formula; case; functional; remark; ¹⁷O QCC (C_Q) [MHz]
low-density a-InGaZnO4 model with ρ = 5.24 g·cm⁻³; O atom (bonded to 3 Ga at 1.85 to 1.89 Å), undefected host, quenched structure no. 8; HSE06 on r2SCAN geometries; "such values missed their lab check; a learned potential made the glass"; 5.95